Simulation summary

1. orthorhombic lanthanum gallium germanide (La2GaGe) (space group Amm2, no. 38): DFT-r2SCAN average QTAIM charge of La 1.26 e, average QTAIM charge of Ga -1.05 e, average QTAIM charge of Ge -1.47 e
2. monoclinic Y2Pt2Ga intermetallic (space group C2/c, no. 15): DFT-r2SCAN atomic volume 20.5 Å³/atom
3. MgSc2MoO6 (space group P1): r2SCAN+U electron effective mass m* 6.60 m₀
4. C14H30N2O14 (space group P-1): r2SCAN+rVV10 mh* (∥ a) 1.5 m₀
5. Cs2PdIrO4 (space group Amm2): DFT-r2SCAN energy above hull (E_hull) 26 meV atom⁻¹, cohesive energy 4.10 eV/atom, volumetric mass density 5.32 g cm⁻³, formation energy with SOC -1.105 eV/atom
6. hexagonal Ba2Ca3InAl5 intermetallic (space group P-6m2, no. 187): DFT-r2SCAN CIELAB lightness L* 77, a* coordinate in CIELAB color space -3, CIELAB yellow-blue coordinate b* 2, C* 4
7. triclinic Ag3Mn(IO3)6 (space group P-1, no. 2): DFT-r2SCAN 4d orbital population per Ag atom (occupied states) 9.9, normalized first moment of the occupied Ag 4d projected density of states about the VBM -1.15 eV, 3d orbital population per Mn atom (occupied states) 4.9, normalized first moment of the occupied Mn 3d projected density of states about the VBM -2.93 eV, 5p orbital population per I atom (occupied states) 2.2, normalized first moment of the occupied I 5p projected density of states about the VBM -5.96 eV
8. CaV4S8 (space group Cm): DFT-r2SCAN Curie point Tc 250 K, mean-field ordering temperature 782 K, Weiss temperature 720 K, spin wave (SW) bandwidth WSW 482 meV, magnon stiffness 139 meV Å², magnetic exchange stiffness (Aex) 1.2 pJ/m
9. Rb2LiRuF6 (space group Fm-3m): DFT-r2SCAN 4p orbital population per Rb atom (occupied states) 6.0, normalized first moment of the occupied Rb 4p projected density of states about the VBM -10.02 eV, 4d orbital population per Ru atom (occupied states) 6.1, normalized first moment of the occupied Ru 4d projected density of states about the VBM -2.36 eV, 2p orbital population per F atom (occupied states) 5.7, normalized first moment of the occupied F 2p projected density of states about the VBM -5.03 eV
10. monoclinic potassium sodium gold oxide (K2Na3AuO4) (space group C2/m, no. 12): DFT-r2SCAN first-order pressure coefficient of the electronic gap 54.4 meV/GPa, calculated change in band gap per unit volumetric strain -2.63 eV, calculated derivative of the smallest direct gap with respect to ln V -1.23 eV, inverse volume compressibility 48.3 GPa
11. BaPb(SO4)2 (space group Pmc21): r2SCAN + spin-orbit coupling spin splitting ΔEVB 0.00 meV, energy separation of the spin-split conduction bands 8 meV, linear spin-splitting coefficient of the conduction band 0.10 eV Å
12. orthorhombic UBr2Cl (space group Cmcm, no. 63): r2SCAN+rVV10 magnetisation μ0M 0.30 T